SiH2Br2 adsorbed on Si-terminated tetragonal WSi2(112) by RPBE//rev-vdW-DF2 (remark: the same calculation in rev-vdW-DF2 missed its lab check) -> adsorption energy (negative if bound) 0.19 eV, formation energy (against HBr(g), SiH4(g) and H2(g)) -1.19 eV
HF₂⁻-induced Si–O scission of Si(NH₂)(OH)₂-OSiH₃ (SiON cluster model) in water, with 3 extra explicit water molecules and 1 M etchant, via an associative route by LC-ωPBE-D3(BJ)/SMD//B3LYP-D4 (remark: this method missed its lab check) -> Gibbs energy of the reactant complex relative to the separated reactants (25 °C) 10.9 kJ/mol, Gibbs energy of the first transition state relative to the separated reactants (Si-F forms, 25 °C) 41.8 kJ/mol, Gibbs energy of the first intermediate relative to the separated reactants (adduct, 25 °C) -23.2 kJ/mol, Gibbs energy of the second transition state relative to the separated reactants (Si-F forms, 25 °C) 29.8 kJ/mol, Gibbs energy of the second intermediate relative to the separated reactants (adduct, 25 °C) -15.2 kJ/mol, Gibbs energy of the third transition state relative to the separated reactants (Si-O breaks, 25 °C) 43.8 kJ/mol
clean (0001) surface of ruthenium, surface Ru atom (bonded to 9 Ru, and to Mo of the adsorbate; 0.1 Å below the adsorbate-free surface's top heavy atom) beside intact adsorbed MoO2Cl2, coverage 0.99 × 10¹⁴ cm⁻² by r2SCAN ΔSCF on r2SCAN+rVV10 geometries (remark: its lab check passed, but had no case like this; partly dissociated, with a bond stretched by over 18%; at best metastable, as a reacted form is lower) -> core-level Ru 3d5/2 binding energy (from the Fermi level, calibrated to one measured line) 279.71 eV, core-level Ru 3d5/2 binding-energy shift (relative to the substrate's own line) -0.28 eV, initial-state part of the Ru 3d5/2 shift (relative to the substrate's own line) -0.29 eV, final-state (screening) part of the Ru 3d5/2 shift (relative to the substrate's own line) 0.01 eV
Si-I, Coᵢ defect by hybrid DFT (HSE06) -> distance from the Co atom to its nearest neighbour, Si (charge +1) 2.39 Å, distance from the Co atom to its nearest neighbour, Si (charge 0) 2.35 Å
wurtzite Zn₀.₆₇Mg₀.₃₃O alloyed with Be at 8.33% of the cation sites, fully relaxed, one Zn₂₈Mg₁₆Be₄O₄₈ SQS, lowest unconstrained polarization switching pathway found for 48 f.u. by DFT (r2SCAN) (remark: not checked against measurements) -> switching barrier 48.2 meV per formula unit
reaction PtF₆(g) + 5/2 SiH₃N(CH₃)₂(g) → PtSi(s) + 3/2 SiF₄(g) + 5/2 HN(CH₃)₂(g) + 5/2 H₂(g) by ωB97M(2) with measured sublimation enthalpies and rev-vdW-DF2's formation energy of the solid (remark: the same calculation in ωB97M-V missed its lab check) -> reaction enthalpy at 298 K -19.41 eV
amorphous InGaZnO₄ (a-InGaZnO₄), O atom (bonded to 1 In and 3 Ga; 3.16 Å from the defect) at an O vacancy (charge 0; the missing O was bonded to 2 In, 1 Ga and 1 Zn; nearest metals In at 1.8 Å, Zn at 1.9 Å, Ga at 2.2 Å, In at 2.7 Å and Zn at 3.2 Å) by LAK on r2SCAN geometries (remark: such values missed their lab check; a learned potential made the glass) -> quadrupole coupling C_Q of ¹⁷O -2.76 MHz
SiH3(NEt2) adsorbed on TiN(111), with a full layer of NH in the places of the next N, coverage 1.08 per nm², intact by rev-vdW-DF2 (remark: not checked against measurements; an idealized termination) -> adsorption energy (negative if bound) -0.52 eV